zinc indium selenide (space group P3m1, trigonal) by PET-OMat-S+D3(BJ) (machine-learned potential) (remark: without LO-TO splitting) → highest zone-center phonon frequency 234 cm-1
PtSnO$_{4}$(1 0 0) surface (space group Cmmm, orthorhombic), film 16.3 angstroms in thickness by DFT (LDA) (remark: doubtful: it includes the strain energy of another functional's geometry) → surface energy 1.8 J/m2
ZrFe$_{6}$Ge$_{4}$ (space group R$\bar{3}$m, rhombohedral) by optB86b-vdW (remark: not the ground state) → density of states within about 0.4 eV of the Fermi level 1.004 states/eV per atom, spin polarisation near the Fermi level -25.36 %, largest spin moment on one atom 2.162 μB
In$_{3}$Se$_{4}$ (space group P$\bar{4}$3m, cubic) by PBEsol+D3(BJ) → formation energy -0.4 eV/atom
HgCa$_{2}$I$_{4}$ (space group R$\bar{3}$m, rhombohedral), two-dimensional structure, 1 ML by DFT (LDA) → cleavage energy 0.1 J/m2
Rh4InSe8 (space group F-43m), (001) surface, 15.8 Å film by BEEF-vdW (remark: doubtful: it includes the strain energy of another functional's geometry) → surface energy 0.3 J/m2
thallium trichlorostannate (space group P$\bar{1}$, triclinic), Kr$_\text{i}^{0}$, 30-atom supercell, elemental reference states by rev-vdW-DF2 (remark: doubtful: it includes the strain energy of another functional's geometry) → formation energy 1.2 eV
InAg$_{5}$Au$_{4}$(1 0 0) surface (space group C2/m, monoclinic), film 7.2 angstroms in thickness by DFT (r2SCAN) → mean distance to the nearest neighbour 2.819 Å, distance between the film's outermost nuclei 5.730 Å, shortest distance between two atoms 2.773 Å